Simulation summary

HSE06 run on o-hafnium(IV) oxide (Pca2_1), nitrogen–aluminum complex (NO–AlHf), charge +3, spin 1/2, on the O site with 3 Hf at a mean 2.10 Å, about C1 symmetry, nucleus: Hf with 7 O at 2.09 to 2.25 Å, 3.17 Å from the atom with the most spin (remark: the electron may be partly the host's own; the isotropic part lacks core polarization) finished: ¹⁷⁷Hf principal hyperfine coupling constant (smallest in magnitude) = 11.2 MHz, hafnium-177 hyperfine interaction tensor eigenvalue with the middle absolute value = 11.4 MHz, hafnium-177 hyperfine interaction tensor eigenvalue farthest from zero = 15.2 MHz
r2SCAN+rVV10 run on fluorinated silica glass (SiOF) at 7 at.% F (simulated as Si36F8O68), one HCl molecule, at one cell's bottleneck, in a ring of 10 Si and 10 O atoms, centred 1.74 Å from the nearest atom of the undisturbed glass, closest contact H to O 1.82 Å, at the transition state (remark: the glass is a bond-switching model) finished: ω_harm of the guest (highest mode, fixed host) = 2740 1/cm, 2nd highest harmonic eigenfrequency of the guest with the glass immobilised = 580 1/cm, guest harm. vib. freq. (3rd highest, glass fixed) = 380 1/cm, 4th highest harmonic frequency of the guest (host atoms fixed) = 230 1/cm, 5th highest harmonic frequency of the guest (host atoms fixed) = 140 1/cm
r2SCAN+rVV10 run on HCOOH/bixbyite-In2O3(111) (clean surface), coverage 0.56 per nm², reacted: split into CHO2 (on In) and H (on O), 1 O-H bond opened (remark: other products may be lower) finished: reactive adsorption energy from the gas (negative if exothermic) = -2.74 eV
LAK on r2SCAN geometries run on MgZnO2 (Pmc21) with Sn on 12.5% of the Zn sites (2.6×10²¹ cm⁻³), ordered alloy, periodic array of neutral dopants, at the undoped r2SCAN lattice, no spin-orbit coupling (remark: not checked against measurements; the host is distorted throughout the cell) finished: calculated ⟨E⟩ − E_VBM of the Sn s gap level = 1.62 eV, calculated onset of the Sn s impurity band in the band gap, measured from the valence band top = 1.41 eV, calculated Sn s gap-band top above the valence-band top = 1.77 eV, electron filling of the in-gap Sn s impurity band = 100 %, Sn-projected weight of the Sn s-derived gap state = 29 %